DFT results

| Crystal | Space group | Case | Theory | Remark | Result |
|---|---|---|---|---|---|
| trigonal InGaPSb | #156 | - | r²SCAN | - | lowest optical phonon at the zone centre (negative if imaginary) 37.48 cm⁻¹ |
| rhombohedral PtTe | #160 | - | HSE06 | - | lowest optical phonon at the zone centre (negative if imaginary) 78.11 cm⁻¹ |
| orthorhombic Zr₂Ag₃Ge | #25 | - | WC | - | density of states within about 0.2 eV of the Fermi level 0.397 states/eV per atom |
| Al2PSb | P3m1 | +3% uniaxial strain along [11-20] | TM | - | volume 24.6 Å³ per atom |
| tetragonal TlGaF₄ | #123 | - | PET-MAD-S 1.6 (machine-learned potential) | without LO-TO splitting | highest zone-center phonon frequency 561 cm⁻¹ |
| trigonal ZrHfNb₂N₄ | #156 | - | TPSS | - | density of states within about 0.2 eV of the Fermi level 0.292 states/eV per atom |
| orthorhombic Cs₄CdHgBr₂ | #38 | - | PBEsol | - | bulk modulus 8 GPa |
| SrMgPd2 | R-3m | - | PBEsol | - | bulk modulus 47 GPa |